Calculated properties

crystal  space group  system  theory  remark  result
Na3Pt4Ge4  I-43m  r2SCAN structure  r2SCAN + SOC  -  ρ₀λ product (constant mean free path approximation) 27.0 ×10⁻¹⁶ Ω m²
Ta5Ge3  I4/mcm  r2SCAN structure  LAK  -  a-axis ρ₀λ figure of merit in the constant-mean-free-path approximation 33.1 ×10⁻¹⁶ Ω m²; resistivity–mean free path product for transport along c, constant-λ approximation 23.7 ×10⁻¹⁶ Ω m²; constant-mean-free-path ρλ (harmonic mean over the three principal axes) 29.3 ×10⁻¹⁶ Ω m²
Rh₃Te₂  Cmcm, No. 63  r²SCAN meta-GGA geometry, axes labelled b, c, a from longest to shortest  r²SCAN  -  a-axis ρ₀λ figure of merit in the constant-mean-free-path approximation 10.2 ×10⁻¹⁶ Ω m²; ρ₀λ product along b (constant mean free path approximation) 23.2 ×10⁻¹⁶ Ω m²; resistivity–mean free path product for transport along c, constant-λ approximation 24.0 ×10⁻¹⁶ Ω m²; constant-mean-free-path ρλ (harmonic mean over the three principal axes) 16.4 ×10⁻¹⁶ Ω m²
C₅Cl₂La₄  C2/m, No. 12  r2SCAN-optimized geometry with lattice parameters b < c < a  HSE  -  constant-mean-free-path ρλ (harmonic mean over the three principal axes) 30.4 ×10⁻¹⁶ Ω m²
Al₄Mo  Cm, No. 8  structure optimized with r2SCAN, axes chosen so that b > a > c  GGA-PBEsol  -  constant-mean-free-path ρλ (harmonic mean over the three principal axes) 35.9 ×10⁻¹⁶ Ω m²
La2C2Cl  C2/c  r2SCAN structure, axes b < c < a  HSE  -  constant-mean-free-path ρλ (harmonic mean over the three principal axes) 41.5 ×10⁻¹⁶ Ω m²
BiIn₂  P6₃/mmc, No. 194  r²SCAN geometry  HSE  without dispersion, so weakly bound layers or chains may lie too far apart  a-axis ρ₀λ figure of merit in the constant-mean-free-path approximation 13.6 ×10⁻¹⁶ Ω m²; resistivity–mean free path product for transport along c, constant-λ approximation 13.2 ×10⁻¹⁶ Ω m²; constant-mean-free-path ρλ (harmonic mean over the three principal axes) 13.5 ×10⁻¹⁶ Ω m²
TiFe  Pm-3m  r2SCAN structure  GGA-PBEsol  -  ρ₀λ product (constant mean free path approximation) 20.4 ×10⁻¹⁶ Ω m²
L10 TiGa  P4/mmm  -  GGA-PBEsol  not checked against measurements  a-axis ρ₀λ figure of merit in the constant-mean-free-path approximation 8.49 ×10⁻¹⁶ Ω m²; resistivity–mean free path product for transport along c, constant-λ approximation 12.1 ×10⁻¹⁶ Ω m²; direction-averaged ρ₀λ product (constant mean free path approximation) 9.44 ×10⁻¹⁶ Ω m²
B₄V₃  Immm, No. 71  -  LAK  not checked against measurements  a-axis ρ₀λ figure of merit in the constant-mean-free-path approximation 8.08 ×10⁻¹⁶ Ω m²; ρ₀λ product along b (constant mean free path approximation) 10.1 ×10⁻¹⁶ Ω m²; resistivity–mean free path product for transport along c, constant-λ approximation 10.5 ×10⁻¹⁶ Ω m²; direction-averaged ρ₀λ product (constant mean free path approximation) 9.44 ×10⁻¹⁶ Ω m²
Sc3MgRu2  P4/mmm  -  RPBE  not checked against measurements  a-axis ρ₀λ figure of merit in the constant-mean-free-path approximation 13.2 ×10⁻¹⁶ Ω m²; resistivity–mean free path product for transport along c, constant-λ approximation 11.0 ×10⁻¹⁶ Ω m²; direction-averaged ρ₀λ product (constant mean free path approximation) 12.4 ×10⁻¹⁶ Ω m²
Pb₅Sc₆  Ibam, No. 72  structure optimized with r2SCAN, axes chosen so that b > a > c  GGA-PBEsol  -  a-axis ρ₀λ figure of merit in the constant-mean-free-path approximation 41.4 ×10⁻¹⁶ Ω m²; ρ₀λ product along b (constant mean free path approximation) 41.5 ×10⁻¹⁶ Ω m²; resistivity–mean free path product for transport along c, constant-λ approximation 40.6 ×10⁻¹⁶ Ω m²; constant-mean-free-path ρλ (harmonic mean over the three principal axes) 41.2 ×10⁻¹⁶ Ω m²
cuprostibite (Cu₂Sb)  -  r²SCAN geometry  LAK  -  a-axis ρ₀λ figure of merit in the constant-mean-free-path approximation 10.6 ×10⁻¹⁶ Ω m²; resistivity–mean free path product for transport along c, constant-λ approximation 15.2 ×10⁻¹⁶ Ω m²; constant-mean-free-path ρλ (harmonic mean over the three principal axes) 11.8 ×10⁻¹⁶ Ω m²
LaO₃Pd  Pnma, No. 62  structure optimized with r2SCAN, axes chosen so that b > a > c  GGA-PBEsol  -  a-axis ρ₀λ figure of merit in the constant-mean-free-path approximation 13.8 ×10⁻¹⁶ Ω m²; ρ₀λ product along b (constant mean free path approximation) 47.6 ×10⁻¹⁶ Ω m²; resistivity–mean free path product for transport along c, constant-λ approximation 15.3 ×10⁻¹⁶ Ω m²; constant-mean-free-path ρλ (harmonic mean over the three principal axes) 18.9 ×10⁻¹⁶ Ω m²
PtScSi  Pnma, No. 62  structure optimized with r2SCAN, axes chosen so that c > a > b  HSE  -  a-axis ρ₀λ figure of merit in the constant-mean-free-path approximation 27.1 ×10⁻¹⁶ Ω m²; ρ₀λ product along b (constant mean free path approximation) 10.2 ×10⁻¹⁶ Ω m²; resistivity–mean free path product for transport along c, constant-λ approximation 36.0 ×10⁻¹⁶ Ω m²; constant-mean-free-path ρλ (harmonic mean over the three principal axes) 18.4 ×10⁻¹⁶ Ω m²
AgIn₃Zr₅  P6₃/mcm, No. 193  r²SCAN geometry  GGA-PBEsol  -  a-axis ρ₀λ figure of merit in the constant-mean-free-path approximation 30.7 ×10⁻¹⁶ Ω m²; resistivity–mean free path product for transport along c, constant-λ approximation 9.65 ×10⁻¹⁶ Ω m²; constant-mean-free-path ρλ (harmonic mean over the three principal axes) 17.8 ×10⁻¹⁶ Ω m²
Al₂CuMg  Cmcm, No. 63  r²SCAN meta-GGA geometry, axes labelled b, c, a from longest to shortest  HSE  -  a-axis ρ₀λ figure of merit in the constant-mean-free-path approximation 11.2 ×10⁻¹⁶ Ω m²; ρ₀λ product along b (constant mean free path approximation) 16.0 ×10⁻¹⁶ Ω m²; resistivity–mean free path product for transport along c, constant-λ approximation 10.7 ×10⁻¹⁶ Ω m²; constant-mean-free-path ρλ (harmonic mean over the three principal axes) 12.2 ×10⁻¹⁶ Ω m²
In₃Sr  P6₃/mmc, No. 194  r²SCAN geometry  r2SCAN + SOC  -  a-axis ρ₀λ figure of merit in the constant-mean-free-path approximation 17.7 ×10⁻¹⁶ Ω m²; resistivity–mean free path product for transport along c, constant-λ approximation 10.6 ×10⁻¹⁶ Ω m²; constant-mean-free-path ρλ (harmonic mean over the three principal axes) 14.5 ×10⁻¹⁶ Ω m²
Al₃Os₂  I4/mmm, No. 139  r²SCAN geometry  HSE  -  a-axis ρ₀λ figure of merit in the constant-mean-free-path approximation 13.7 ×10⁻¹⁶ Ω m²; resistivity–mean free path product for transport along c, constant-λ approximation 43.3 ×10⁻¹⁶ Ω m²; constant-mean-free-path ρλ (harmonic mean over the three principal axes) 17.7 ×10⁻¹⁶ Ω m²
ReSiZr  P-62m, No. 189  r²SCAN geometry  r2SCAN + SOC  -  a-axis ρ₀λ figure of merit in the constant-mean-free-path approximation 67.7 ×10⁻¹⁶ Ω m²; resistivity–mean free path product for transport along c, constant-λ approximation 19.4 ×10⁻¹⁶ Ω m²; constant-mean-free-path ρλ (harmonic mean over the three principal axes) 37.0 ×10⁻¹⁶ Ω m²
SrIn2  P63/mmc  r2SCAN structure  LAK  -  a-axis ρ₀λ figure of merit in the constant-mean-free-path approximation 103 ×10⁻¹⁶ Ω m²; resistivity–mean free path product for transport along c, constant-λ approximation 238 ×10⁻¹⁶ Ω m²; constant-mean-free-path ρλ (harmonic mean over the three principal axes) 127 ×10⁻¹⁶ Ω m²
Nb3Ru5B2  P4/mbm  r2SCAN structure  LAK  -  a-axis ρ₀λ figure of merit in the constant-mean-free-path approximation 101 ×10⁻¹⁶ Ω m²; resistivity–mean free path product for transport along c, constant-λ approximation 14.3 ×10⁻¹⁶ Ω m²; constant-mean-free-path ρλ (harmonic mean over the three principal axes) 33.5 ×10⁻¹⁶ Ω m²
GaPPt₅  P4/mmm, No. 123  r²SCAN geometry  r²SCAN  the lattice has imaginary phonons at 295 K in one or more functionals  a-axis ρ₀λ figure of merit in the constant-mean-free-path approximation 41.7 ×10⁻¹⁶ Ω m²; resistivity–mean free path product for transport along c, constant-λ approximation 31.8 ×10⁻¹⁶ Ω m²; constant-mean-free-path ρλ (harmonic mean over the three principal axes) 37.8 ×10⁻¹⁶ Ω m²
3R-CS₂Ta₂  R-3m, No. 166  r²SCAN geometry  r2SCAN + SOC  without dispersion, so weakly bound layers or chains may lie too far apart  a-axis ρ₀λ figure of merit in the constant-mean-free-path approximation 13.7 ×10⁻¹⁶ Ω m²; resistivity–mean free path product for transport along c, constant-λ approximation 294 ×10⁻¹⁶ Ω m²; constant-mean-free-path ρλ (harmonic mean over the three principal axes) 20.0 ×10⁻¹⁶ Ω m²
Ge₃Rh₅  Pbam, No. 55  structure optimized with r2SCAN, axes chosen so that b > a > c  r²SCAN  -  a-axis ρ₀λ figure of merit in the constant-mean-free-path approximation 18.9 ×10⁻¹⁶ Ω m²; ρ₀λ product along b (constant mean free path approximation) 28.9 ×10⁻¹⁶ Ω m²; resistivity–mean free path product for transport along c, constant-λ approximation 15.8 ×10⁻¹⁶ Ω m²; constant-mean-free-path ρλ (harmonic mean over the three principal axes) 19.9 ×10⁻¹⁶ Ω m²
HfNi₃  P6₃/mmc, No. 194  r²SCAN geometry  r²SCAN  -  a-axis ρ₀λ figure of merit in the constant-mean-free-path approximation 53.5 ×10⁻¹⁶ Ω m²; resistivity–mean free path product for transport along c, constant-λ approximation 20.4 ×10⁻¹⁶ Ω m²; constant-mean-free-path ρλ (harmonic mean over the three principal axes) 34.7 ×10⁻¹⁶ Ω m²
Rh₃ScSi₇  R-3c, No. 167  r²SCAN geometry  GGA-PBEsol  -  a-axis ρ₀λ figure of merit in the constant-mean-free-path approximation 46.8 ×10⁻¹⁶ Ω m²; resistivity–mean free path product for transport along c, constant-λ approximation 116 ×10⁻¹⁶ Ω m²; constant-mean-free-path ρλ (harmonic mean over the three principal axes) 58.4 ×10⁻¹⁶ Ω m²
La2Al2I  P63/mmc  r2SCAN structure  r²SCAN  without dispersion, so weakly bound layers or chains may lie too far apart  a-axis ρ₀λ figure of merit in the constant-mean-free-path approximation 21.8 ×10⁻¹⁶ Ω m²; resistivity–mean free path product for transport along c, constant-λ approximation 172 ×10⁻¹⁶ Ω m²; constant-mean-free-path ρλ (harmonic mean over the three principal axes) 30.7 ×10⁻¹⁶ Ω m²
Chevrel-phase Mo₃S₄  -  r²SCAN geometry  r2SCAN + SOC  -  a-axis ρ₀λ figure of merit in the constant-mean-free-path approximation 38.1 ×10⁻¹⁶ Ω m²; resistivity–mean free path product for transport along c, constant-λ approximation 33.2 ×10⁻¹⁶ Ω m²; constant-mean-free-path ρλ (harmonic mean over the three principal axes) 36.3 ×10⁻¹⁶ Ω m²
Ru3Sn7  Im-3m  r2SCAN structure  GGA-PBEsol  -  ρ₀λ product (constant mean free path approximation) 25.4 ×10⁻¹⁶ Ω m²
YRu2Ge2  I4/mmm  r2SCAN structure  HSE  -  a-axis ρ₀λ figure of merit in the constant-mean-free-path approximation 20.1 ×10⁻¹⁶ Ω m²; resistivity–mean free path product for transport along c, constant-λ approximation 11.1 ×10⁻¹⁶ Ω m²; constant-mean-free-path ρλ (harmonic mean over the three principal axes) 15.8 ×10⁻¹⁶ Ω m²
B32 NaTl  -  r²SCAN geometry  HSE  the lattice has imaginary phonons at 295 K in one or more functionals  ρ₀λ product (constant mean free path approximation) 25.4 ×10⁻¹⁶ Ω m²